DFT results

[PW91] Hf3ZrSn4S16 in P2/m (remark: doubtful: it includes the strain energy of another functional's geometry): formation energy referenced to the Imma phases of ZrSnS4 and HfSnS4 = -0.024 meV atom⁻¹
[PET-MAD-S 1.6+D3(BJ) (machine-learned potential)] HfZrSn2S8 in C2/m: formation energy referenced to the Imma phases of ZrSnS4 and HfSnS4 = -1.031 meV atom⁻¹